DFT results

Calculations on a neutral indium vacancy defect in indium vanadate-III (In-rich) with r²SCAN+rVV10 yield a formation energy E_f of 9.96 eV.
With r²SCAN+rVV10, we obtain for CSeY₂ in R-3m a cell volume per atom of 20.0 Å^3/atom.
Calculations on the (010) surface plane of lutetium nickelate (LuNiO₃) in Pnma with DFT (r2SCAN) yield a specific surface energy of 1.62 J m⁻².
With DFT (r2SCAN), we obtain for CoO₆Ra₄ in R-3c a cell volume per atom of 18.2 Å^3/atom.
Calculations on AcGe₂ in I4₁/amd with DFT (r2SCAN) yield an E_form of -0.71 eV/atom.
With DFT (r2SCAN), we obtain for the (10-10) surface of Sc3MgAg4 in R-3m a specific surface energy of 1.31 J m⁻².
Calculations on SrCaSi in Pnma with hybrid DFT (HSE06) yield a calculated E_g (direct) of 0.86 eV, a calculated E_g (with SOC) of 0.85 eV, a theoretical density of 2.84 g/cm³ and an E_compound − E_competing phases of -19 meV per atom.
With DFT (r2SCAN), we obtain for ZrSn2O6 in P42/mnm a theoretical density of 6.33 g/cm³, an E_compound − E_competing phases of 47 meV per atom and a cohesive energy of 5.70 eV/atom.